DFT results

Crystal  Space group  Functional  Result
BaAg2SnTeSe3  No. 1  r²SCAN+rVV10 and r²SCAN  largest longitudinal e 0.37 C/m²; largest longitudinal d 11.5 pC/N; largest shear d 28.8 pC/N; size of hydrostatic d 6.3 pC/N; largest longitudinal g 82.3 mV m/N; largest thickness coupling k2 2.3 %
CuAuGa2O4  No. 187  r2SCAN  largest longitudinal e 0.05 C/m²; largest longitudinal d 0.3 pC/N; largest shear d 0.6 pC/N; size of hydrostatic d 0.0 pC/N; largest longitudinal g 2.8 mV m/N; largest thickness coupling k2 0.0 %
AsP5  No. 8  r²SCAN+rVV10 and r²SCAN  largest longitudinal e 0.11 C/m²; largest longitudinal d 3.2 pC/N; largest shear d 3.3 pC/N; size of hydrostatic d 2.8 pC/N; largest longitudinal g 38.7 mV m/N; largest thickness coupling k2 0.4 %
Ga2Te3  No. 9  r²SCAN+rVV10 and r²SCAN  largest longitudinal e 0.19 C/m²; largest longitudinal d 3.2 pC/N; largest shear d 5.8 pC/N; size of hydrostatic d 2.5 pC/N; largest longitudinal g 30.3 mV m/N; largest thickness coupling k2 0.5 %
Zn(N3)2  No. 5  r2SCAN  largest longitudinal e 0.26 C/m²; largest longitudinal d 20.2 pC/N; largest longitudinal g 426 mV m/N; largest thickness coupling k2 5.0 %; largest clamped film e31f 0.37 C/m²; largest harvesting figure 3.4 GPa
CaLaFeMoO6  No. 7  r²SCAN+U and HSE06  largest longitudinal e 0.30 C/m²; largest longitudinal d 2.8 pC/N; largest shear d 4.4 pC/N; size of hydrostatic d 0.4 pC/N; largest longitudinal g 11.3 mV m/N; largest thickness coupling k2 0.1 %
Ca4LuO(BO3)3  Cm  r2SCAN  largest longitudinal e 0.78 C/m²; largest longitudinal d 6.1 pC/N; largest shear d 10.8 pC/N; size of hydrostatic d 2.2 pC/N; largest longitudinal g 60.1 mV m/N; largest thickness coupling k2 3.2 %
TiV7O12  No. 1  r²SCAN+U and HSE06  largest longitudinal e 1.33 C/m²; largest longitudinal d 6.1 pC/N; largest shear d 14.2 pC/N; size of hydrostatic d 2.2 pC/N; largest longitudinal g 28.0 mV m/N; largest thickness coupling k2 1.9 %
MgTiRhAl  No. 216  r2SCAN  largest longitudinal e 0.32 C/m²; largest longitudinal d 1.5 pC/N; largest shear d 2.6 pC/N; size of hydrostatic d 0.0 pC/N; largest longitudinal g 4.3 mV m/N; largest thickness coupling k2 0.1 %
TlZnAsO4  No. 4  r2SCAN  largest longitudinal e 0.41 C/m²; largest longitudinal d 6.1 pC/N; largest shear d 16.6 pC/N; size of hydrostatic d 1.9 pC/N; largest longitudinal g 49.7 mV m/N; largest thickness coupling k2 1.4 %
FeSb3(PO4)6  No. 146  r²SCAN+U and HSE06  largest longitudinal e 0.08 C/m²; largest longitudinal d 0.7 pC/N; largest shear d 1.1 pC/N; size of hydrostatic d 0.5 pC/N; largest longitudinal g 11.6 mV m/N; largest thickness coupling k2 0.1 %
CdZnO2  No. 115  r2SCAN  largest longitudinal e 1.10 C/m²; largest longitudinal d 14.3 pC/N; largest shear d 29.2 pC/N; size of hydrostatic d 0.0 pC/N; largest longitudinal g 112 mV m/N; largest thickness coupling k2 6.1 %
MgAl2Te4  No. 121  r²SCAN+rVV10 and r²SCAN  largest longitudinal e 0.13 C/m²; largest longitudinal d 2.8 pC/N; largest shear d 5.3 pC/N; size of hydrostatic d 0.0 pC/N; largest longitudinal g 36.4 mV m/N; largest thickness coupling k2 0.3 %
MgCd7O8  No. 156  r2SCAN  largest longitudinal e 1.59 C/m²; largest longitudinal d 54.1 pC/N; largest shear d 65.0 pC/N; size of hydrostatic d 8.5 pC/N; largest longitudinal g 255 mV m/N; largest thickness coupling k2 19.2 %
HfNb(PO4)3  No. 161  r2SCAN  largest longitudinal e 0.08 C/m²; largest longitudinal d 2.6 pC/N; largest shear d 3.0 pC/N; size of hydrostatic d 0.8 pC/N; largest longitudinal g 29.1 mV m/N; largest thickness coupling k2 0.0 %
HfVSi2O7  No. 5  r²SCAN+U and HSE06  largest longitudinal e 0.32 C/m²; largest longitudinal d 1.5 pC/N; largest shear d 2.5 pC/N; size of hydrostatic d 1.2 pC/N; largest longitudinal g 19.5 mV m/N; largest thickness coupling k2 0.6 %
Zr2FePtSb2  I-42d  r2SCAN  largest longitudinal e 0.57 C/m²; largest longitudinal d 4.2 pC/N; largest shear d 11.0 pC/N; size of hydrostatic d 0.0 pC/N; largest longitudinal g 16.7 mV m/N; largest thickness coupling k2 0.5 %
MgNiPdF6  No. 102  r²SCAN+U and HSE06  largest longitudinal e 0.02 C/m²; largest longitudinal d 0.3 pC/N; largest shear d 0.3 pC/N; size of hydrostatic d 0.1 pC/N; largest longitudinal g 5.4 mV m/N; largest thickness coupling k2 0.0 %
Cu2AlBSe4  No. 82  r2SCAN  largest longitudinal e 0.09 C/m²; largest longitudinal d 1.1 pC/N; largest shear d 3.8 pC/N; size of hydrostatic d 0.0 pC/N; largest longitudinal g 13.2 mV m/N; largest thickness coupling k2 0.1 %
Ni3TeO6  R3  r²SCAN+U and HSE06  largest longitudinal e 0.38 C/m²; largest longitudinal d 1.8 pC/N; largest shear d 3.5 pC/N; size of hydrostatic d 1.1 pC/N; largest longitudinal g 22.0 mV m/N; largest thickness coupling k2 0.6 %
Li3GaSiO5  Pna21  r2SCAN  largest longitudinal e 1.02 C/m²; largest longitudinal d 8.4 pC/N; largest shear d 10.7 pC/N; size of hydrostatic d 0.7 pC/N; largest longitudinal g 114 mV m/N; largest thickness coupling k2 9.1 %
S  No. 154  r²SCAN+rVV10 and r²SCAN  largest longitudinal e 0.01 C/m²; largest longitudinal d 0.1 pC/N; largest shear d 1.2 pC/N; size of hydrostatic d 0.0 pC/N; largest longitudinal g 3.4 mV m/N; largest thickness coupling k2 0.0 %
Ba2WO3F4  No. 9  r2SCAN  largest longitudinal e 0.82 C/m²; largest longitudinal d 8.6 pC/N; largest shear d 15.3 pC/N; size of hydrostatic d 1.5 pC/N; largest longitudinal g 47.8 mV m/N; largest thickness coupling k2 2.5 %
ZnIn2GeO6  No. 146  r2SCAN  largest longitudinal e 2.79 C/m²; largest longitudinal d 12.4 pC/N; largest shear d 15.1 pC/N; size of hydrostatic d 15.9 pC/N; largest longitudinal g 66.3 mV m/N; largest thickness coupling k2 17.4 %
Ni2ZrSnO6  R3  r²SCAN+U and HSE06  largest longitudinal e 0.68 C/m²; largest longitudinal d 3.3 pC/N; largest shear d 6.5 pC/N; size of hydrostatic d 1.8 pC/N; largest longitudinal g 27.0 mV m/N; largest thickness coupling k2 1.3 %
C8H20BNaO4  No. 18  r²SCAN+rVV10 and r²SCAN  largest longitudinal e 0.04 C/m²; size of hydrostatic d 0.0 pC/N; largest thickness coupling k2 0.5 %; largest clamped film e31f 0.10 C/m²; largest harvesting figure 0.38 GPa
defect chalcopyrite CdGa2Se4  I-4  r²SCAN+rVV10 and r²SCAN  largest longitudinal e 0.21 C/m²; largest longitudinal d 3.5 pC/N; largest shear d 7.3 pC/N; size of hydrostatic d 0.0 pC/N; largest longitudinal g 39.3 mV m/N; largest thickness coupling k2 0.6 %
HgGeSe  No. 156  r²SCAN+rVV10 and r²SCAN  largest longitudinal e 0.50 C/m²; largest longitudinal d 49.7 pC/N; size of hydrostatic d 18.1 pC/N; largest longitudinal g 385 mV m/N; largest thickness coupling k2 11.3 %; largest shear thickness coupling k2 16.6 %
Zn2GeSiP4  No. 82  r2SCAN  largest longitudinal e 0.05 C/m²; largest longitudinal d 0.4 pC/N; largest shear d 1.2 pC/N; size of hydrostatic d 0.0 pC/N; largest longitudinal g 3.5 mV m/N; largest thickness coupling k2 0.0 %
SnO  No. 29  r²SCAN+rVV10 and r²SCAN  largest longitudinal e 0.89 C/m²; largest longitudinal d 22.0 pC/N; largest shear d 29.2 pC/N; size of hydrostatic d 9.8 pC/N; largest longitudinal g 162 mV m/N; largest thickness coupling k2 12.2 %
HgBeSe2  Pna21  r2SCAN  largest longitudinal e 0.15 C/m²; largest longitudinal d 2.6 pC/N; largest shear d 6.1 pC/N; size of hydrostatic d 0.9 pC/N; largest longitudinal g 20.6 mV m/N; largest thickness coupling k2 0.2 %
Cu2InAlTe4  No. 121  r²SCAN+rVV10 and r²SCAN  largest longitudinal e 0.03 C/m²; largest longitudinal d 0.4 pC/N; largest shear d 1.2 pC/N; size of hydrostatic d 0.0 pC/N; largest longitudinal g 4.0 mV m/N; largest thickness coupling k2 0.0 %